Simulation summary

With r²SCAN, we obtain for monoclinic La2NbVO6 (P2_1/c) a volume of 12.9 Å³/atom.
With r²SCAN+U, we obtain for triclinic NaFeAs2O7 (P-1) a shear modulus of 31 GPa and an elastic modulus of 74 GPa.
Calculations on the (1-10) surface of triclinic copper(II) selenate (P-1) with r²SCAN+U+rVV10 yield an E_surf of 0.35 J m⁻².
With r²SCAN, we obtain for the (011) surface of orthorhombic ZnIr2S4 (Pnma) (remark: may be polar) an E_surf of 0.93 J m⁻².
Calculations on a neutral missing N atom (v_{N}) in orthorhombic Mg2GeSiN4 (Pmn2_1) with r²SCAN yield a vacancy-induced change in total magnetic moment of 1 Bohr magnetons.
With r²SCAN, we obtain for monoclinic Zr2N2Te (C2/c) a heat of formation of -1.65 eV atom⁻¹.
Calculations on the (110) surface of cubic Hf6Zn6N (Fd-3m) with r²SCAN yield an E_surf of 1.97 J m⁻².
With r²SCAN, we obtain for trigonal RbCaAu2As2 (P-3m1) a theoretical density of 7.07 g/cm³, an E_compound − E_competing phases of 19 meV/atom, an E_coh per atom of 3.31 eV atom⁻¹ and a total DOS at the Fermi energy of 0.27 per eV per atom.